Computed values

Formula	Space group	Case	Method	Result
PbMg3SeTe3	#25	-	WC	calculated lowest direct bandgap 1.870 eV
Ba2TaSnO6	#123	+0.75% axial strain in the [110] direction	MACE-MPA-0 (machine-learned potential)	E_strained − E_unstrained 0.487 meV atom⁻¹; σ_uniaxial (tensile > 0) 1.381 GPa